With MACE-MPA-0 (machine-learned potential), we obtain for BiSbO2S2 (Cmmm) a lowest optical phonon at the zone centre (negative if imaginary) of -50.22 cm⁻¹. With PET-OMat-S (machine-learned potential), we obtain for Cr2Si (P-3m1) a lowest optical phonon at the zone centre (negative if imaginary) of 152.4 cm⁻¹. With PET-OMAD-S (machine-learned potential), we obtain for Cd3 Mg1 S2 Se2 (#156) a lowest optical phonon at the zone centre (negative if imaginary) of 28.80 cm⁻¹. With PET-MAD-S 1.6 (machine-learned potential), we obtain for ZrCuSi2 (P4/nmm) (-1% biaxial strain in the (001) plane) a lowest optical phonon at the zone centre (negative if imaginary) of 145.1 cm⁻¹. Calculations on c-titanium disulfide (under 2 GPa pressure) with PET-OMAD-S (machine-learned potential) yield a lowest optical phonon at the zone centre (negative if imaginary) of 133.7 cm⁻¹. With GGA-PBE, we obtain for titanium orthosilicate (#65) (remark: doubtful) a lowest optical phonon at the zone centre (negative if imaginary) of 25.37 cm⁻¹ and a mean electronic relative permittivity of 5.749. Calculations on Cr2 Mo1 N4 W1 (#156) with SevenNet-l3i5 (machine-learned potential) yield a lowest optical phonon at the zone centre (negative if imaginary) of 52.65 cm⁻¹. With r²SCAN, we obtain for ordered Sc0.75Al0.25N (#215) (+1.5% uniaxial deformation along [110], cell otherwise fixed) a lowest optical phonon at the zone centre (negative if imaginary) of 228.3 cm⁻¹. Calculations on O3-NaCoO2 (R-3m) with SevenNet-0 (machine-learned potential) yield a lowest optical phonon at the zone centre (negative if imaginary) of 134.5 cm⁻¹. Calculations on Al5 N6 Sc1 (#146) with GGA-PBEsol yield a lowest optical phonon at the zone centre (negative if imaginary) of 181.9 cm⁻¹, a mean electronic relative permittivity of 5.036, a long-wavelength refractive index (mean over directions) of 2.244 and a birefringence (extraordinary less ordinary index) of 0.064. Calculations on a sheet of BN (+1% biaxial strain in its plane) with PET-MAD-S 1.6 (machine-learned potential) yield a lowest optical phonon at the zone centre (negative if imaginary) of 702.7 cm⁻¹. Calculations on Br3 Cs2 F3 Pb2 (#25) with SevenNet-l3i5 (machine-learned potential) yield a lowest optical phonon at the zone centre (negative if imaginary) of -138.6 cm⁻¹. With SevenNet-0 (machine-learned potential), we obtain for Al2 Ru1 (#139) (-1% [100] uniaxial strain) a lowest optical phonon at the zone centre (negative if imaginary) of 153.6 cm⁻¹. With GGA-PBEsol, we obtain for a 2D sheet of lead selenide a lowest optical phonon at the zone centre (negative if imaginary) of 34.77 cm⁻¹. With PET-OMat-S (machine-learned potential), we obtain for Cd1 Mo1 S6 Sr2 (#87) a lowest optical phonon at the zone centre (negative if imaginary) of -111.9 cm⁻¹. Calculations on Al1 In1 O3 (#161) with GGA-PBE yield a lowest optical phonon at the zone centre (negative if imaginary) of 140.6 cm⁻¹.